First-principles data

With r2SCAN + transition-state theory with r2SCAN vibrations, we obtain for CoSi₂ in #225 (ideal stoichiometry) (remark: this method missed its lab check on diffusion in compounds; the vibrations may not be converged with the k-points; a lower path may exist) a log₁₀(D / cm² s⁻¹) for net Co transport at 100 °C (non-tracer) of -47.2, a log₁₀(D / cm² s⁻¹) for net Co transport at 300 °C (non-tracer) of -31.8, a log₁₀(D / cm² s⁻¹) for net Co transport at 400 °C (non-tracer) of -27.4 and a pre-exponential factor of the net-transport (not tracer) diffusion coefficient of Co of 0.002 cm²/s.